Zr substituting for Mo at the MoSi₂(001)/Si(110) interface, 1.59×10¹⁴ per cm² by HSE06 (remark: an idealized interface; the same calculation in r2SCAN failed its lab check) -> shift of the electron barrier (doped less clean) -0.03 eV
In_Si substitutional defect at the C54 TiSi₂(010)/Si(001) interface, 1.35×10¹⁴ per cm² by r2SCAN (remark: an idealized interface; this method failed its lab check) -> shift of the electron barrier (doped less clean) 0.02 eV